Formula & Symmetry & Case & Theory & Remark & Isotropic ²⁰⁷Pb hyperfine coupling a [MHz] & Axial ²⁰⁷Pb hyperfine coupling b (A∥ = a + 2b) [MHz] \\
\hline
quartz (silicon dioxide) & No. 154 & substitutional Pb impurity at the Si site, charge -1, spin 1/2, about C1 symmetry, nucleus: Pb with 4 O at 2.10 to 2.18 Å, part of the defect and with the most spin & DD-PBE0 on HSE06 geometries & the isotropic part lacks core polarization & 34750 & 85.3 \\